Computed values

TiAuIn (P63/mmc) by DFT-r2SCAN -> magnitude of e²qQ/h at the In site 90.2 MHz, highest In NQR frequency 15.0 MHz
CClF3 (Cmc21) by r²SCAN+rVV10 shifted to the HSE06 gap -> photon energy at which the direct absorption coefficient reaches 1 μm⁻¹ 8.50 eV, computed absorption onset relative to the band gap 0.10 eV, photon energy at which the direct absorption coefficient reaches 10 μm⁻¹ 8.78 eV, direct optical absorption coefficient α at λ = 589 nm 0.00 per μm, theoretical maximum power conversion efficiency of a 0.5 μm thick solar cell from direct absorption 0.0 %
Ba4As2I (R-3m) by r²SCAN+rVV10 -> transport spin polarisation 42 %
BaHfSi3O9 (P-6c2) by DFT-r2SCAN -> electron density-of-states effective mass 0.66 mₑ, conduction-band effective DOS at 300 K 1.3e+19 per cm³, E_CB2 − E_CB1 0.66 eV, hole effective mass mh* 3.1 mₑ, hole DOS effective mass 7.3 mₑ, effective density of states for holes at T = 300 K 4.9e+20 per cm³
Gd3(BO3)S3 (P-1) by DFT-HSE06 -> computed electronic band gap 2.41 eV
Rb3Ca2UO6 (C2/m) by r²SCAN+U -> energy separation between the spin-up and spin-down valence band maxima 1.38 eV, energy separation between the spin-up and spin-down conduction band minima 0.14 eV
ruarsite (RuAsS) by DFT-r2SCAN -> E(VB) − E(VB−1) 0.00 eV
C16H14Cl2O3 (P21) by r²SCAN+rVV10 -> mean Bader charge on carbon atoms 0.17 e, mean Bader charge on hydrogen atoms 0.10 e, mean Bader charge on oxygen atoms -1.20 e, mean Bader charge on chlorine atoms -0.27 e
LaRhCuSi2 (I-4m2) by DFT-r2SCAN -> resistivity × MFP, worst axis 14.0 ×10⁻¹⁶ Ω m²
AgAl (P-6m2) by DFT-r2SCAN -> DOS(EF) 0.22 per eV per atom
In24Sn5 (I-43m) by DFT-r2SCAN -> computed band gap in the presence of spin-orbit coupling 0.00 eV
Y2In2AlSn3 (Pmmm) by DFT-r2SCAN -> C_abs/V of a small sphere in water (400–700 nm) 12 μm²/μm³, C_abs/V of a small sphere in water (700–1350 nm) 3.1 μm²/μm³